formula, space group, system, method, remark, result
luzonite AlGa3As4, -, "hafnium-for-aluminum substitution (Hf_Al), an ordered alloy", HSE, this method missed its lab check, most positive stable charge 1 e; lowest value of q among the stable charge states 0.00 e
GaAlSb2, P-4m2, "Cd on Ga's site, an ordered alloy", DD-RSH-CAM, this method missed its lab check, most positive stable charge 0.00 e; lowest value of q among the stable charge states -1 e
Al2SbAs, "P-4m2, No. 115", "molybdenum in an interstitial position (Mo_i), an ordered alloy", DD-RSH-CAM, a lower state may be missing; a further charge may be stable; a charge may not be stable; this method missed its lab check, most positive stable charge 2 e
B-niobium pentoxide, "C2/c, No. 15", gold-for-niobium substitution (Au_Nb), DD-RSH-CAM, a further charge may be stable, most positive stable charge 4 e; lowest value of q among the stable charge states -4 e
Ge4SeS3, P-1, "As on Ge's site, an ordered alloy, on the 2i site with 2 S + 1 Se neighbours at a mean 2.47 Å", DD-RSH-CAM, this method missed its lab check, most positive stable charge 1 e; lowest value of q among the stable charge states -1 e
Zn3MgSe4, "P-43m, No. 215", "lanthanum-for-magnesium substitution (La_Mg), an ordered alloy", HSE, this method missed its lab check, most positive stable charge 1 e; lowest value of q among the stable charge states 0.00 e
Al8SbAs7, "F-43m, No. 216", "carbon-for-antimony substitution (C_Sb), an ordered alloy", DD-RSH-CAM, this method missed its lab check, most positive stable charge 0.00 e; lowest value of q among the stable charge states -1 e
YAG (YAG), "Ia-3d, No. 230", "cobalt-for-aluminum substitution (Co_Al), on the 16a site with 6 O neighbours at a mean 1.92 Å", HSE, a further charge may be stable; this method missed its lab check, most positive stable charge 1 e; lowest value of q among the stable charge states -1 e
HZO, "P2_1, No. 4", "rhenium-for-hafnium substitution (Re_Hf), an ordered alloy", HSE, a further charge may be stable, most positive stable charge 3 e; lowest value of q among the stable charge states -5 e
tetragonal PbTiO3, P4mm, Sr on Ti's site, HSE, a further charge may be stable, most positive stable charge 0.00 e; lowest value of q among the stable charge states -2 e
rock-salt lead selenide, "Fm-3m, No. 225", fluorine-for-selenium substitution (F_Se), DD-RSH-CAM, a further charge may be stable; this method missed its lab check, most positive stable charge 1 e; lowest value of q among the stable charge states 0.00 e
PZT 50/50, "R3m, No. 160", silver-for-zirconium substitution (Ag_Zr), r²SCAN with HSE06 band edges, a charge may not be stable; a further charge may be stable, most positive stable charge 4 e